Calculated properties

At the LAK on r²SCAN geometries level, an O atom (bonded to 2 In and 1 Ga; to 3 In and 1 Ga without the defect; 3.31 Å from the defect) at an O vacancy holding two H (charge +2; as one H on metal and a hydroxyl; the missing O was bonded to 1 In and 2 Ga; nearest metals Ga at 1.8 Å, Ga at 2.0 Å, In at 2.6 Å, In at 3.3 Å and In at 3.3 Å) in amorphous In-Ga oxide (In:Ga = 2:1) (remark: such values missed their lab check; a learned potential made the glass; includes a lasting rearrangement of the glass) shows an electric quadrupole coupling constant C_Q of the O-17 nucleus of -3.00 MHz.
At the HSE06 on r²SCAN geometries level, an O atom (bonded to 1 In and 2 Ga; 3.03 Å from the defect) at an O vacancy with one H 2.5 Å away (charge -1; as H on metal; the missing O was bonded to 2 In, 1 Ga and 1 Zn; the metals nearest to the vacant site are In at 1.8 Å, In at 1.9 Å, Ga at 2.3 Å, Zn at 2.5 Å and Zn at 3.7 Å) in amorphous In-Ga-Zn oxide (In:Ga:Zn = 1:3:2) (remark: such values missed their lab check; a learned potential made the glass; metals trap two of the electrons, and in HSE06 such forms are almost never as stable as charge +1) shows an electric quadrupole coupling constant C_Q of the O-17 nucleus of 5.88 MHz.
According to r2SCAN meta-GGA, an O atom (neighbours Ga at 1.86 Å (which has 4 O), Zn at 2.02 Å (3 O), Zn at 2.03 Å (5 O), Zn at 2.15 Å (4 O); 2.67 Å from the defect) at an O vacancy (charge 0; the missing O was bonded to 1 Ga and 3 Zn; nearest metals Zn at 1.5 Å, Ga at 1.7 Å, Zn at 2.2 Å, Zn at 2.2 Å and Zn at 3.3 Å) in gallium zinc oxide (amorphous, 1 Ga per 2 Zn) (remark: such values missed their lab check; a learned potential made the glass) has an electric quadrupole coupling constant C_Q of the O-17 nucleus of 3.46 MHz and an asymmetry parameter of the nuclear quadrupole interaction of 0.60.
At the r2SCAN meta-GGA level, an O atom (bonded to 4 Zn; 3.37 Å from the defect) at an O vacancy (charge 0; the missing O was bonded to 4 Zn; nearest metals Zn at 1.7 Å, Zn at 1.7 Å, Zn at 1.8 Å, Zn at 2.4 Å and Zn at 3.2 Å) in amorphous In-Zn oxide (In:Zn = 1:5) (remark: such values missed their lab check; a learned potential made the glass) shows an electric quadrupole coupling constant C_Q of the O-17 nucleus of -2.34 MHz and an asymmetry parameter of the nuclear quadrupole interaction of 0.77.